DFT results

| crystal | symmetry | system | theory | remark | result |
|---|---|---|---|---|---|
| In-Ga-Zn oxide (amorphous, 1:3:2 metal atomic ratio) | - | O atom (bonded to 2 In, 1 Ga and 1 Zn; to 1 In, 1 Ga and 1 Zn without the defect; 2.50 Å from the defect) at interstitial H (charge -1; as a hydroxyl; nearest metals Ga at 2.4 Å, Zn at 2.6 Å, In at 2.9 Å, Zn at 3.0 Å and Zn at 3.0 Å) | HSE06 on r²SCAN geometries | such values missed their lab check; a learned potential made the glass; metals trap two of the electrons, and in HSE06 such forms are almost never as stable as charge +1; includes a lasting rearrangement of the glass | ¹⁷O quadrupolar coupling constant C_Q 2.52 MHz |
| aqueous speciation reaction [WO(OH)3(H2O)2] + HF = [WOF(OH)2(H2O)2] + H2O | - | - | ωB97M-V/SMD//B3LYP-D4 with 12 explicit outer waters | not checked against measurements, and ωB97M-V/SMD's mean absolute error on binding constants is 1.8 log units | logarithm of the equilibrium constant (log_10 K) at 25 °C 4.7; ΔG° of reaction at 25 °C -26.6 kJ mol⁻¹ |
| α-quartz SiO2 | P3_221, #154 | complex of the H interstitial and O-site C, charge -1, C1 symmetry, local vibrational mode: the highest of 2, mainly a stretch of C-H | HSE06 at r²SCAN's lattice | - | wave number within the harmonic approximation 3218 cm⁻¹ |
| Mo4/Ru(0001) | - | unreacted with the surface | RPBE | the same calculation in r2SCAN+rVV10 missed its lab check | energy of the heaped or upright form less the flat-lying form 0.83 eV |
| periodic (110) heterostructure of alternating B1-phase MgO and BeO layers | - | 3 and 1 cation planes in turn, stress-free, space group Pm, pseudocubic axes a ≤ b | r²SCAN+rVV10 | not checked against measurements; from finite fields, so perhaps 2-3% low | ε∞ along a 2.91; b-axis optical permittivity 2.91; ε^∞_cc 2.93 |
| GaF3(01-12) + 1 GaF3 unit | - | reaction Ga* + F* + CH4(g) → Ga(CH3)* + HF(g) at the added Ga atom (originally bonded to 6 F), surface unit cell of 2.01 nm² | ωB97M-V//r²SCAN+rVV10 | not checked against measurements | ligand uptake energy (negative = exothermic) 0.45 eV |
| Cl atom transfer from adsorbed Al(CH3)2Cl to the Al-terminated θ-CuAl2(001) surface, leaving Al(CH3)2* | - | - | r²SCAN+rVV10//rev-vdW-DF2 | this method puts whole depositions too far uphill | energy change of the surface reaction, each species adsorbed on its own 0.33 eV |
| amorphous-phase Ga2O3 | - | O atom (bonded to 4 Ga; 3.21 Å from the defect) at interstitial H (charge -1; as a hydroxyl; nearest metals Ga at 2.0 Å, Ga at 2.5 Å, Ga at 2.5 Å, Ga at 3.1 Å and Ga at 3.7 Å) | LAK on r²SCAN geometries | such values missed their lab check; a learned potential made the glass; metals trap two of the electrons, and in HSE06 such forms are almost never as stable as charge +1 | ¹⁷O quadrupolar coupling constant C_Q -3.22 MHz |
| gas-phase abstraction Rh(cod)Cp + CH3 → Rh(cyclo[CH2CH2CHCHCH2CHCHCH])Cp + CH4 | - | cod: 1,5-cyclooctadiene | PW6B95-D3(BJ)//ωB97X-D3(BJ) | the same calculation in ωB97M-V missed its lab check on activation energies | ΔH‡(298 K) relative to separated reactants on the doublet surface 22.4 kJ mol⁻¹ |
| monoclinic ZrO2 | P21/c | Re on Zr's site, net spin 2 μB at charge -1 and 1 μB at charge -2, in a metastable form at charge -1 | DFT-HSE06 | one charge is never the lowest (negative U); the spin is unsure; such values missed their lab check | ΔE_rel at q = -1, initial geometry q = -2 0.98 eV; Huang–Rhys S of the final charge state -1 after a vertical transition at the geometry of charge state -2 34; ħΩ (charge -1, -1/-2 configuration coordinate) 23 meV; ΔE_rel at q = -2, initial geometry q = -1 0.87 eV; Huang–Rhys S of the final charge state -2 after a vertical transition at the geometry of charge state -1 26; ħΩ (charge -2, -1/-2 configuration coordinate) 26 meV |
| the reaction Ru(tmm)(CO)2* → Ru(tmm)(CO)* + CO* on Al-terminated RuAl(100) | - | tmm: trimethylenemethane | rev-vdW-DF2 | this method puts whole depositions too far uphill; a bond is so stretched that an adsorbate may be little more than its pieces | energy change of the surface reaction, each species adsorbed on its own 1.07 eV |
| gas-phase reaction e + Ni(CO)2(PH3) → PH3⁺ + Ni(CO)2 + 2e | - | - | B2GP-PLYP-D3(BJ)//ωB97X-D3(BJ) | not checked against measurements | 0 K thermochemical threshold energy 11.15 eV |
| gas-phase reaction Cu(OAc)2 → Cu(OAc) + OAc | - | - | a collision-limit estimate on ωB97M-V//PBE0-D3(BJ) | not checked against measurements | log₁₀ of the upper-bound high-pressure-limit rate coefficient in s⁻¹ at 200 °C -18.9; log₁₀ of the upper-bound high-pressure-limit rate coefficient in s⁻¹ at 300 °C -12.1; log₁₀ of the upper-bound high-pressure-limit rate coefficient in s⁻¹ at 400 °C -7.4 |
| pair of neutral N and Ar atoms in vacuum | - | lowest electronic state found, classical scattering, repulsive part of the potential, Ar projectile on a stationary N target, lab-frame energy | scalar-relativistic r²SCAN | not checked against measurements | stopping cross section due to elastic nuclear collisions at 385 eV 304 eV Å²; stopping cross section due to elastic nuclear collisions at 1156 eV 522 eV Å²; stopping cross section due to elastic nuclear collisions at 3852 eV 716 eV Å²; stopping cross section due to elastic nuclear collisions at 11556 eV 840 eV Å² |
| gas-phase reaction e + C(OH)2 → OH⁺ + C(OH) + 2e | - | - | ωB97M-V//ωB97X-D3(BJ) | not checked against measurements | 0 K thermochemical threshold energy 17.68 eV |
| aqueous protolysis reaction [Y(NH3)(H2O)7]³⁺ ⇄ [Y(NH3)(OH)(H2O)6]²⁺ + H⁺ | - | - | LC-ωPBE-D3(BJ)/SMD//B3LYP-D4 with no outer waters and a literature proton hydration energy | the same calculation in ωB97M-V/SMD missed its lab check; the method's mean absolute error on like measurements is 4.1 log units | acid dissociation constant (pKa) at 25 °C 10.4 |
| wurtzite Al0.67Sc0.33N doped with Ge (12.5% of cation sites), charge-compensated by cation vacancies (4.17% of cation sites) | - | σ = 0, Al24Sc16Ge6N48 SQS (one configuration), lowest path found for P reversal of 48 f.u., no constraint on the path | DFT-PBEsol | not checked against measurements | ferroelectric switching energy barrier 43.6 meV per formula unit |
| CHCHCHCCHC adsorbed on Rh(111) | - | - | rev-vdW-DF2 | - | shortest C–Rh bond length between adsorbate and surface 1.96 Å; longest C-C bond length in the adsorbate 1.46 Å |
| metal-insulator-metal stack (amorphous SiO2, Ru(0001) electrodes, O excess of 1.1 atoms/nm²) | - | Si atom (bonded to 4 O at 1.61 to 1.65 Å; 2.7 Å into the amorphous SiO2 from the electrode's outer plane) in a stack | LAK ΔSCF on r²SCAN geometries | atoms' shifts narrowly missed their lab check; one small model of the interface; the shift's zero is unsure by a few tenths of an eV; the frozen core made Si's shifts 12% too large in test molecules | ΔBE(Si 2p) vs. the mean in amorphous SiO2 at 3–5.5 Å from the metal -1.68 eV |
| bare Mo(110) | - | inhibitor layer of butanethiol (bound by BuSH → C4H9S* + ½ H2), 1.54 nm² cell | r²SCAN+rVV10 | this method missed its lab check on layers' densities and losses | full-layer coverage, until sites run out or further molecules gain over 2.0 eV less than the first 5.9 molecules per nm² |
| RP-type layered perovskite Sr3Ti2O7 | - | (001) film at +3% biaxial strain, space group Cmc21, the ideal Ruddlesden-Popper cell's axes a ≤ b, single domain at 0 K and fixed strain | DFT-PBEsol | the same calculation in r2SCAN+rVV10 missed its lab check; the cell is polar, so this may be a frozen ferroelectric's response | secant permittivity along the film normal between ±1 MV/cm 22.1; out-of-plane polarization change ΔP⊥ under an applied field of 1 MV/cm 1.87 μC cm⁻²; stored energy density U (E = 1 MV/cm, out of plane) 0.93 J/cm³ |
| the aqueous cleavage of the Ga-O bond of GaF2(H2O)-OGa(OH)2(H2O) (a cluster model of Ga2O3) by HCl | - | 3 further explicit waters, etchant at 1 mol/L, its parts already together, a path on which the metal first binds the new group | PBE0-D3(BJ)/SMD//B3LYP-D4 | this method missed its lab check; the change with temperature is unreliable; the metal has fewer neighbors than in many solids, so may react far more easily than its film; the metal may hold too few waters; ωB97M-V's barriers on metals are below measured ones; forms with a further bridge, which can be much lower, were left out | log₁₀(k_TST/s⁻¹) per bond (80 °C, [preassociated etchant] = 1 M) 6.6 |
| β-Si3N4 | - | complex of a N-site vacancy and Si-site Ti, charge 0, spin 1/2, on the N site with 3 Si at a mean 1.73 Å, about Cs symmetry, nucleus: Si with 4 N at 1.70 to 1.75 Å, 2.96 Å from the atom with the most spin, mean of 2 alike | DFT-HSE06 | the isotropic part lacks core polarization | ²⁹Si isotropic hyperfine coupling constant -14.7 MHz; A_dip(²⁹Si) (A∥ = A_iso + 2A_dip) -0.86 MHz |
| gas-phase dissociative electron attachment e⁻ + OsMe2 → OsMe⁻ + CH3 | - | - | B2GP-PLYP-D3(BJ)//ωB97X-D3(BJ) | not checked against measurements; a ground state's spin is unsure; spin-contaminated | 0 K thermochemical threshold energy 1.75 eV |
| In-Ga-Zn oxide (amorphous, 2:3:1 metal atomic ratio) | - | O atom (bonded to 2 In and 2 Zn at 1.96 to 2.20 Å), melt-quench model no. 1, without defects | r²SCAN with semicore states | such values missed their lab check; a learned potential made the glass | ¹⁷O quadrupolar coupling constant C_Q -1.95 MHz |
| the gas-phase dissociative ionization e⁻ + TiH(NHMe)3 → Ti(NHMe)3⁺ + H + 2 e⁻ | - | - | PBE0-D3(BJ)//ωB97X-D3(BJ) | not checked against measurements | 0 K thermochemical threshold energy 8.41 eV |
| pair of neutral Be and Co atoms in vacuum | - | lowest state found, referenced to the free atoms | scalar-relativistic CCSD(T) | not checked against measurements | potential energy of interaction with the atoms 0.8 Å apart 43.31 eV; potential energy of interaction with the atoms 0.9 Å apart 25.80 eV; potential energy of interaction with the atoms 1 Å apart 16.16 eV; potential energy of interaction with the atoms 1.1 Å apart 9.815 eV; potential energy of interaction with the atoms 1.2 Å apart 6.045 eV; potential energy of interaction with the atoms 1.5 Å apart 0.753 eV |
| diamond cubic Si | Fd-3m | N on Si's site next to a vacancy of Si, charge +1, atom: Si with 1 N at 1.84 Å and 3 Si at 2.37 to 2.42 Å, 1.8 Å from the defect | HSE06 ΔSCF on r²SCAN geometries | such values missed their lab check; one k-point can split like atoms by about 0.3 eV; the frozen core may make Si's shifts 10 to 20% too large | Si 2p XPS chemical shift relative to the defect-free host 1.15 eV |
| CrB-type WB | - | - | RPBE | not checked against measurements | ballistic-limit conductance per cross-sectional area, current crossing the (111) plane 1.05 ×10¹⁵ S/m²; orientation-averaged ballistic conductance per unit area 1.05 ×10¹⁵ S/m² |
| C at the coincidence interface of Al(111) with Al2-terminated α-Al2O3(0001) | - | one solute per 0.83 nm² of interface, lattice-matched at 3:1 surface cells with a 30° twist, mismatch strain of 2.8% and 2.8% taken up by Al2O3 | RPBE | the same calculation in r2SCAN missed its lab check; an idealized interface, with no sites tried inside the Al2O3; the interface's composition is only metastable; a lower, rearranged form isn't counted; the fracture surfaces are metastable; the conductor would break within itself first | Rice-Wang embrittlement energy per solute atom, signed negative for embrittlers and positive for cohesion enhancers, solute ending up on the Al fracture surface 0.33 eV |
| dissociative electron attachment to gas-phase MgH(NH2) forming NH2⁻ and MgH | - | - | B2GP-PLYP-D3(BJ)//ωB97X-D3(BJ) | not checked against measurements | 0 K thermochemical threshold energy 2.94 eV |
| intermediate in the gas-phase ligand metathesis RhCl(CO)2 + SiH2Cl2 → RhH(CO)2 + SiHCl3 | - | singlet, with only the breaking Rh–Cl and forming Rh–H bonds present among the reacting bonds | PBE0-D3(BJ)//ωB97X-D3(BJ) | not checked against measurements | ΔH(298 K) relative to separated reactants -90.0 kJ mol⁻¹ |